Calculated properties

We ran HSE06 hybrid DFT on Cs3RbSe2 (space group Ibam) and found that its ΔE vs. P-4m2 order is -2.755 meV atom⁻¹. We ran WC on K3TaSeTe3 (space group R3m) (+1% uniaxial strain along [0001]) and found that its calculated band gap is 1.34 eV.